Computed values

According to DFT (r2SCAN), Al2NiSc [Cmcm] (remark: not checked against measurements) has a Sc s-state weight in the summed PDOS at EF of 3 %, a percentage Sc p character of the projected density of states at the Fermi level of 1 %, a Sc-d fraction of the projected DOS at the Fermi energy of 42 %, an Al s-state weight in the summed PDOS at EF of 3 %, a percentage Al p character of the projected density of states at the Fermi level of 32 % and an Al-d fraction of the projected DOS at the Fermi energy of 1 %. According to ωB97M-V/SMD//B3LYP-D4, aqueous-phase Si–O bond scission in the SiO2 cluster model Si(OSiH3)3-OH by HF in the presence of acetic acid (3 further explicit waters, etchant at 1 mol/L, its parts already together, associative path) (remark: this method missed its lab check) has a Gibbs energy change ΔG for forming the prereaction complex from the separated reactants at 25 °C of 26.8 kJ/mol, a G_rel of the Si–F bond-forming, H-transfer transition state TS1 (25 °C, zero at separated reactants) of 52.7 kJ/mol, a G(first intermediate, adduct) − G(separated reactants) at 25 °C of 41.5 kJ/mol, a relative free energy at 25 °C of the adduct formed as the second intermediate, with the sum of the isolated reactants set to zero of 24.4 kJ/mol, a Gibbs free energy of TS3 (Si-O bond cleavage) relative to the separated reactants at 25 °C of 29.2 kJ/mol and a product-complex free energy at 25 °C, referenced to the free reactants of 4.9 kJ/mol. At the transition-state theory with Eckart tunneling on ωB97M-V//ωB97X-D3(BJ) level, the gas-phase reaction Si(CH3)3(NHSi(CH3)3) + Si(OH)(CH3)(OSiH3)2 → Si(CH3)(OSiH3)2(OSi(CH3)3) + Si(CH3)3(NH2) (second reactant: a molecular model of a silanol beside a methyl; surface modeled: a low-k organosilicate) (remark: not checked against measurements) shows a log10(k∞/cm³ molecule⁻¹ s⁻¹) at 100 °C of -27.0, a log10(k∞/cm³ molecule⁻¹ s⁻¹) at 200 °C of -25.2, a log10(k∞/cm³ molecule⁻¹ s⁻¹) at 300 °C of -24.0 and a log10(k∞/cm³ molecule⁻¹ s⁻¹) at 400 °C of -23.2. At the r2SCAN-D4//ωB97X-D3(BJ) level, the gas-phase electron-impact dissociative ionization e + Pt(CO)2(OH2) → Pt(CO)(OH2)⁺ + CO + 2e (remark: not checked against measurements) shows a thermodynamic threshold (T = 0 K) of 9.56 eV. According to harmonic transition-state theory on RPBE//rev-vdW-DF2, the reaction Pt(CH3)3(Cp)* → Pt(cyclo[CCHCHCHCH])(CH3)3* + H* on Si-terminated PtSi(011) (axes b < a < c) has a log10(k_rev/s⁻¹) at 300 °C, per site at unit coverages of -2.9 and a log10 of the reaction probability per gas-surface collision at 300 °C of -14.3. According to RPBE//rev-vdW-DF2, O3* dissociation to O2* + O* on O/Ir(111) with an initial coverage of 5.8 O atoms/nm² (1.03 nm² cell) (remark: no saddle was found on the path) has a maximum energy along the proposed path relative to the separately adsorbed products of 1.60 eV and an apparent activation energy along the proposed path, relative to the reactant in the gas phase of -1.47 eV. According to DFT (LDA), rutile-phase TiO2 in which, per 16 formula units, N occupies 2 of the O sites and 1 O site is left empty (lowest arrangement found, stress-free, space group Cm, the ideal rutile cell's axes a ≤ b) (remark: not checked against measurements; the cell is polar, so this may be a frozen ferroelectric's response; undoped rutile TiO2 comes out much too soft; includes local shifts around the defects) has an ionic polarization calculated from formal charges of 7.3 μC/cm2. At the harmonic transition-state theory on r2SCAN+rVV10//rev-vdW-DF2 level, B2* → 2 B* on the Si-terminated (10-12) surface of NbSi2 (remark: the same calculation in rev-vdW-DF2 missed its lab check on barriers; the surface itself rearranges; a lower path, on which other bonds change too, may exist) shows a log10 of the forward rate constant in s⁻¹ at 200 °C of 3.2, a log10 of the forward rate constant in s⁻¹ at 300 °C of 4.9, a log10 of the forward rate constant in s⁻¹ at 400 °C of 6.1 and a log10(k_rev/s⁻¹) at 300 °C, per site at unit coverages of -1.4. At the rev-vdW-DF2 level, the reaction AlH(Me-amd)* → Al(Me-amd)* + H* on Al/Sc-terminated Al3Sc(111) (Me-amd: N,N'-dimethylacetamidinate) (remark: this method puts whole depositions too far uphill) shows a reaction energy with each species adsorbed separately of 0.09 eV. At the r2SCAN+rVV10 level, the band of the symmetric Zn-F stretch of F bonded to three Zn (mixed with the motion of the slab's own bonds; 6 modes per cell) on fluorinated wurtzite ZnO(0001), with 5.6 bridging F per nm² (1.1 nm² cell) (remark: such values missed their lab check in r2SCAN+rVV10; the slab has an unscreened polarization field; less sure, as it couples to atoms that were held) shows a harmonic freq. (intensity-weighted avg.) of 365 1/cm. At the TASK level, O vacancy with 2 added H atoms near the amorphous HfO2/amorphous In2O3 interface (0.6 Å into the amorphous In2O3 from interface 1) (remark: one site in one model; one charge is only metastable; the passivant doesn't stay bonded at the defect; includes a wider rearrangement of the stack; the same calculation in HSE06 missed its lab check) shows a thermodynamic charge-state transition energy (+4/+3) measured from the valence band top of amorphous In2O3 of 3.69 eV. According to r2SCAN+rVV10, a zero-bias MIM junction of FE Hf0.5Zr0.5O2(001) (Pca2_1) with Mo(111) on both sides (8 cation planes thick, ordered alloy, bcc Mo strained to fit the film, abrupt single-domain model, polarization counted from cubic fluorite, at the interface that the polarization points away from) (remark: not checked against measurements; the electrode is strained by up to 6.3%; an electrode reconstructed) has a surface density of contacts between the film's Zr and the electrode's Mo of 8.8 per nm², a minimum d(Zr–Mo) across the interface (film Zr, electrode Mo) of 3.47 Å and a mean contact distance between the film's zirconium and the electrode's molybdenum atoms of 3.64 Å. At the r2SCAN+rVV10 level, antipolar orthorhombic (Pbca) ZrO2 with Al on 12.5% of the cation sites, Si on 6.25% of the cation sites and compensating vacancies on 3.12% of the O sites (stress-free, one quasi-random Zr26Al4Si2O62 cell) shows an average QTAIM atomic charge of Al of 2.60 e, an average QTAIM atomic charge of Zr of 2.68 e, an average QTAIM atomic charge of Si of 3.30 e and an average QTAIM atomic charge of O of -1.40 e. At the RPBE//rev-vdW-DF2 level, the reaction Ru(Me-amd)2(CO)2(g) + 3 HCHO(g) → Ru(s) + 2 C2H4(g) + 4 HCN(g) + 5 CO(g) + 6 H2(g) (Me-amd: N,N'-dimethylacetamidinate) (remark: this method missed its lab check, putting depositions too far uphill) shows an electronic energy change of the reaction, ΔE of 8.89 eV, a reaction free energy at 200 °C with each gas at 1 bar of -1.50 eV, a reaction free energy at 300 °C with each gas at 1 bar of -3.30 eV and a reaction free energy at 400 °C with each gas at 1 bar of -5.11 eV. According to r2SCAN+rVV10, the etch step (*O)3Si(OH) + COF2(g) → (*O)3SiF + COF(OH)(g) (COF2 replacing OH) on OH-covered amorphous SiO2 (4.1 nm⁻²) (at a site where one Si atom starts bonded to O at 1.59, O at 1.61, O at 1.64, O at 1.65 Å, 1.45 nm² cell) (remark: one patch of a glass that a learned potential made; one site of one small amorphous model; the surface is metastable, as it has a lower form) has a Si-F separation at the saddle point (bond formed in the reaction) of 1.93 Å, an O-C separation at the saddle point (bond formed in the reaction) of 1.46 Å, a F-C separation at the saddle point (bond broken in the reaction) of 1.73 Å, a Si-O separation at the saddle point (bond broken in the reaction) of 1.72 Å and a lower bound on the imaginary frequency of the first-order saddle point of 218 1/cm. At the CCSD(T)//ωB97X-D3(BJ) level, gaseous Ga(NMe3) (name: (trimethylamine)gallium) (remark: not checked against measurements) shows a VIE of 4.77 eV and an IP_ad of 4.70 eV. According to DFT (r2SCAN), an In atom (bonded to 5 O; 3.50 Å from the defect) at an O vacancy holding one H (charge -1; as H on metal; the missing O was bonded to 1 In and 3 Zn; nearest metals Zn at 1.7 Å, In at 2.0 Å, Zn at 2.3 Å, Zn at 3.1 Å and Zn at 3.2 Å) in a-InGaZnO4 at a low density of 4.75 g/cm³ (remark: not checked against measurements; a learned potential made the glass; it may ionize in a larger cell; metals trap two of the electrons, and in HSE06 such forms are almost never as stable as charge +1; without the cell's charged background, about 0.2 eV higher per unit of positive charge; with the core hole its sign may differ) has an initial-state In 1s core-level binding energy shift relative to the In average in the defect-free film of 0.37 eV and a ΔEB(In 1s, initial state) with respect to the same site in the defect-free cell of 0.20 eV. At the HSE06 ΔSCF on r2SCAN+rVV10 geometries level, a surface Hf atom (bonded to 6 O and H; 3.3 Å below the adsorbate-free surface's top heavy atom) beside intact adsorbed SiH3(NiPr2) on a-HfO2 with OH coverage of 6.7 nm⁻² (coverage 0.84 per nm²) (remark: its lab check passed, but had no case like this; one small patch, and a learned potential made the glass; its calibration, in a metal, may not carry over; less sure for a transition metal in a compound) shows a BE(Hf 4f7/2) relative to E_vac of the surface prior to adsorption (single-line experimental calibration) of 20.73 eV. At the ωB97X-D3(BJ) level, gaseous BMe(NH2)⁺ (singlet, cation of: amido(methyl)boron) shows a ZPE correction of 1.768 eV, a lowest harmonic frequency of 50 1/cm and a highest harmonic frequency ω_max of 3603 1/cm. At the r2SCAN+rVV10 level, Cu [Fm-3m] shows an E_coh of 4.14 eV per atom. Experiment gives it a cohesive energy of 3.5 eV per atom (0 K). According to r2SCAN+rVV10//rev-vdW-DF2, loss of one H atom from adsorbed CH2CN to the surface, forming CHCN* and H*, on Al-terminated RuAl(100) (remark: not checked against measurements) has a reaction energy with each species adsorbed separately of 0.63 eV. At the PBE0-D3(BJ) on r2SCAN+rVV10 geometries level, one He atom in organosilicate glass (SiCOH) with 25% of the bridging O atoms replaced by CH2 (Si32C16O48H32 supercell) (at one cell's bottleneck, in a ring of 8 Si, 2 C and 6 O atoms, centred 1.22 Å from the nearest atom of the undisturbed glass, closest contact He to H 2.13 Å) (remark: not checked against measurements; the glass is a bond-switching model) shows a permeation barrier (highest point on the lowest-barrier path through the glass, relative to the free gas) of 0.19 eV and an activation energy for diffusion, from the most stable site to the top of the easiest path through the glass of 0.24 eV. According to DFT (r2SCAN), L12 Ga3Lu (remark: not checked against measurements) has a Lu s-state weight in the summed PDOS at EF of 2 %, a Lu-d fraction of the projected DOS at the Fermi energy of 29 %, a Ga s-state weight in the summed PDOS at EF of 21 %, a percentage Ga p character of the projected density of states at the Fermi level of 46 % and a Ga-d fraction of the projected DOS at the Fermi energy of 1 %. According to r2SCAN+rVV10, hydroxylated α-phase Al2O3(0001) with 15.3 bridging OH per nm², after adsorbing 2.9 HF per nm² (1.37 nm² cell) (remark: a rebuilt layer, which a real surface needn't reach) has an energy of the highest occupied electronic state in the slab's upper half, with the vacuum level at zero of -6.52 eV and a CBM of the slab's upper half vs. vacuum of -0.82 eV.